With transition-state theory on optB88-vdW//r²SCAN+rVV10, we obtain for the reaction MoO2Cl2 → MoOCl2(H)* + O* (in which the surface's Si-Ge bond parts, with what it took from the surface in brackets, with further changes of bonds) on Si0.5Ge0.5(100) whose mixed Si-Ge dimers bear OH on Si and H on Ge, on alternating sides of the row (1.22 nm² periodic slab, gas held at 10 Pa) (remark: r2SCAN+rVV10 missed its lab check on sticking probabilities; a lower, reacted state exists; one random arrangement of the alloy; with estimated vibrations) a lg(k/s⁻¹) for the reaction starting from the adsorbed state, 250 °C of 4.6.
With transition-state theory on rev-vdW-DF2//r²SCAN+rVV10, we obtain for the reaction Hf(NMe2)4 → Hf(NMe2)3* + NMe2* (Hf(NMe2)4 = tetrakis(dimethylamido)hafnium) on clean ruthenium (10-10) surface (0.92 nm² periodic slab, gas held at 10 Pa) (remark: this method missed its lab check on sticking probabilities; crowded by its periodic images; its electronic state is in doubt; r2SCAN+rVV10's magnetism here may be an artefact; with estimated vibrations) a lg(k/s⁻¹) for the reaction starting from the adsorbed state, 250 °C of 7.4.
Calculations on the reaction [C2H3O2]* + Ru(acac)2(CO)2 → [C2H3O2]Ru(acac)2(CO)* + CO (Ru(acac)2(CO)2 = bis(acetylacetonato)dicarbonylruthenium) at a full inhibitor layer of acetic acid (bound by AcOH + OH* → C2H3O2* + H2O; 0.7 per nm²) on methylated amorphous SiO2 as a model for SiOCH, with 2.8 Si–CH3 nm⁻² and 1.4 OH nm⁻² (1.45 nm² periodic slab, gas held at 10 Pa) with transition-state theory on ωB97M-V//r²SCAN+rVV10 (remark: not checked against measurements; crowded by its periodic images; one patch of a glass that a learned potential made; the slab may have a lower form; with estimated vibrations) yield a lg(k/s⁻¹) for the reaction starting from the adsorbed state, 250 °C of -11.9.
Calculations on the reaction [CH3S]* + HfCl4 → Cl* + [CH3S]HfCl3 at a full inhibitor layer of methanethiol (bound by MeSH + OH* → CH3S* + H2O; 3.3 per nm²) on OH-terminated amorphous HfO2 (6.7 OH nm⁻²) (1.19 nm² periodic slab, gas held at 10 Pa) with transition-state theory on ωB97M-V//r²SCAN+rVV10 (remark: not checked against measurements; from a constrained structure, not a true saddle; one patch of a glass that a learned potential made; the constraint may raise the top; the products lie above the transition state; with estimated vibrations) yield a lg(k/s⁻¹) for the reaction starting from the adsorbed state, 250 °C of 1.8.
With transition-state theory on optB88-vdW//r²SCAN+rVV10, we obtain for the reaction MoCl5 → MoCl4* + Cl* at a full inhibitor layer of p-toluidine (bound by toluidine → C7H8N* + ½ H2; 5.6 per nm²), less one molecule per cell, on clean (100)-oriented TiN surface (1.78 nm² periodic slab, gas held at 10 Pa) (remark: not checked against measurements; each molecule is taken to wait as the bound ion; from a constrained structure, not a true saddle; the adsorbed precursor is ionized, so this holds only at about one per cell; the top may be a constrained point on the way into the layer; with estimated vibrations) a lg(k/s⁻¹) for the reaction starting from the adsorbed state, 400 °C of -7.2.
Calculations on the reaction MoCl5 → MoCl4* + Cl* on amorphous Al2O3 bearing 7.2 fluorine atoms per square nanometer (1.11 nm² periodic slab, gas held at 10 Pa) with transition-state theory on optB88-vdW//r²SCAN+rVV10 (remark: r2SCAN+rVV10 missed its lab check on sticking probabilities; includes a rearrangement of the surface; one patch of a glass that a learned potential made; the adsorbed molecule has a nearly broken bond; the saddle may be that of another motion; the slab has a lower form; with estimated vibrations) yield a lg(k/s⁻¹) for the reaction starting from the adsorbed state, 250 °C of -1.5.
Calculations on the reaction Mo(NtBu)2(NMe2)2 → Mo(NtBu)2(NMe2)* + NMe2* (Mo(NtBu)2(NMe2)2 = bis(tert-butylimido)bis(dimethylamido)molybdenum) on native cobalt oxide, modelled as wurtzite CoO(0001) with 5.7 bridging OH/nm² (1.40 nm² periodic slab, gas held at 10 Pa) with transition-state theory on HSE06-D3(BJ)//r²SCAN+rVV10 (remark: r2SCAN+rVV10 missed its lab check on sticking probabilities; a lower path may exist; with estimated vibrations) yield a lg(k/s⁻¹) for the reaction starting from the adsorbed state, 250 °C of 3.6.
With transition-state theory on rev-vdW-DF2//r²SCAN+rVV10, we obtain for the reaction [C4H9S]* + Ru(EtCp)2 → EtCp* + [C4H9S]Ru(EtCp) (Ru(EtCp)2 = bis(ethylcyclopentadienyl)ruthenium) at a full inhibitor layer of butanethiol (bound by BuSH → C4H9S* + ½ H2; 6.1 per nm²), less one molecule per cell, on clean tungsten (110) surface (1.48 nm² periodic slab, gas held at 10 Pa) (remark: not checked against measurements; from a constrained structure, not a true saddle; the reference layer relaxed to a lower form; with estimated vibrations) a lg(k/s⁻¹) for the reaction starting from the adsorbed state, 250 °C of -43.7.
With transition-state theory on HSE06-D3(BJ)//r²SCAN+rVV10, we obtain for the reaction N-[C6H12BO2]* + Ru(EtCp)2 → N-Ru(EtCp)* + [C6H12BO2]EtCp (Ru(EtCp)2 = bis(ethylcyclopentadienyl)ruthenium) at a full inhibitor layer of pinacolborane (bound by HBpin + H* → BC6H12O2* + H2; 1.7 per nm²) on a-Si3N4 slab terminated by NH2 (4.3 nm⁻²) and NH (4.3 nm⁻²) (1.16 nm² periodic slab, gas held at 10 Pa) (remark: not checked against measurements; from a constrained structure, not a true saddle; its edge-sharing tetrahedra may be unusually reactive; one patch of a glass that a learned potential made; the slab has a lower form; with estimated vibrations) a lg(k/s⁻¹) for the reaction starting from the adsorbed state, 250 °C of -48.6.
With transition-state theory on ωB97M-V//r²SCAN+rVV10, we obtain for the reaction MoO2(acac)* + H2 → MoHO(OH)(acac)* on hydroxylated monoclinic ZrO2(-111), with 4.5 bridging OH per nm², carrying the product of O-H* + MoO2(acac)2 → O-MoO2(acac)* + Hacac (1.33 nm² periodic slab, gas held at 10 Pa) (remark: not checked against measurements; with estimated vibrations) a lg(k/s⁻¹) for the reaction starting from the adsorbed state, 250 °C of -4.0.
With transition-state theory on rev-vdW-DF2//r²SCAN+rVV10, we obtain for the reaction O-H* + HfCl4 → O-HfCl3* + HCl at a full inhibitor layer of (dimethylamino)trimethylsilane (bound by SiMe3(NMe2) + H* → SiC3H9* + C2H7N; 2.5 per nm²) on disordered RuO2 layer on Ru(0001), with 3.8 OH per nm² (a model of ruthenium's native oxide) (1.57 nm² cell, gas at 10 Pa) (remark: not checked against measurements; from a constrained structure, not a true saddle; its electronic state is in doubt; one patch of a glass that a learned potential made; other bonds change too; the inhibitors move aside, over an unknown barrier; the top may be a constrained point on the way into the layer; with estimated vibrations) a lg(k/s⁻¹) for the reaction starting from the adsorbed state, 250 °C of 0.8.
With transition-state theory on optB88-vdW//r²SCAN+rVV10, we obtain for the reaction Ru(EtCp)(dmpd) → Ru(dmpd)* + EtCp* (Ru(EtCp)(dmpd) = (2,4-dimethylpentadienyl)(ethylcyclopentadienyl)ruthenium) at a full inhibitor layer of 3-hexyne (bound by hexyne → C6H9* + ½ H2; 2.7 per nm²) on clean copper (111) surface (1.48 nm² periodic slab, gas held at 10 Pa) (remark: not checked against measurements; a surface atom is drawn up, over an unknown barrier; from a constrained structure, not a true saddle; with estimated vibrations) a lg(k/s⁻¹) for the reaction starting from the adsorbed state, 250 °C of -15.7.
With transition-state theory on optB88-vdW//r²SCAN+rVV10, we obtain for the reaction [C4H9O3P]H* + Ru(EtCp)2 → [C4H9O3P]Ru(EtCp)* + EtCpH (Ru(EtCp)2 = bis(ethylcyclopentadienyl)ruthenium) at a full inhibitor layer of butylphosphonic acid (bound by BuPO3H2 → PC4H10O3* + ½ H2; 5.4 per nm²), less one molecule per cell, on clean cobalt (0001) surface (1.47 nm² periodic slab, gas held at 10 Pa) (remark: not checked against measurements; from a constrained structure, not a true saddle; with estimated vibrations) a lg(k/s⁻¹) for the reaction starting from the adsorbed state, 250 °C of -26.1.
Calculations on the reaction Mo(CO)6 → Mo(CO)5* + CO* on bare W-terminated WC(0001) (0.88 nm² periodic slab, gas held at 10 Pa) with transition-state theory on optB88-vdW//r²SCAN+rVV10 (remark: r2SCAN+rVV10 missed its lab check on sticking probabilities; a lower path may exist; with estimated vibrations) yield a lg(k/s⁻¹) for the reaction starting from the adsorbed state, 250 °C of -25.8.
Calculations on the reaction Mo(PhEt)* + H2 → MoH(PhEt·H)* on amorphous WO3 with 4.1 OH per nm² (a model of tungsten's native oxide), carrying the product of Mo(PhEt)2 → Mo(PhEt)* + PhEt (1.46 nm² periodic slab, gas held at 10 Pa) with transition-state theory on HSE06-D3(BJ)//r²SCAN+rVV10 (remark: not checked against measurements; a higher saddle may lie on the way; a lower path may exist; one patch of a glass that a learned potential made; the precursor's own reaction is doubtful; with estimated vibrations) yield a lg(k/s⁻¹) for the reaction starting from the adsorbed state, 250 °C of 4.9.
With transition-state theory on HSE06-D3(BJ)//r²SCAN+rVV10, we obtain for the reaction [C4H9S]* + MoCl5 → Cl* + [C4H9S]MoCl4 at a full inhibitor layer of butanethiol (bound by BuSH + NH2* → C4H9S* + NH3; 3.4 per nm²) on Si(100)(2×1) saturated with one NH2/H pair per dimer (all NH2 on one side of the row) (1.18 nm² periodic slab, gas held at 10 Pa) (remark: not checked against measurements; its electronic state is in doubt; with estimated vibrations) a lg(k/s⁻¹) for the reaction starting from the adsorbed state, 400 °C of 3.1.